Calculated properties

When GdIr2Ga2 [I4/mmm] (+2% uniaxial strain along [001], other dimensions held) is calculated with MS-B86bl, the net moment is 1.44 μB/atom.
When monoclinic gadolinium pyrosilicate [C2/m] (-0.75% (100) biaxial strain) is calculated with r2SCAN+SOC, the net moment is 1.27 μB/atom.
When tetragonal manganese iron zinc nitride (MnFe$_2$ZnN) [P4/mmm] (-1% (110) biaxial strain) is calculated with PBEsol, the net moment is 0.74 μB/atom.
When trigonal intermetallic Ru$_3$PtNi$_2$ [P3m1] is calculated with HSE06 (remark: doubtful: the cell isn't fully relaxed), the net moment is 0.43 μB/atom.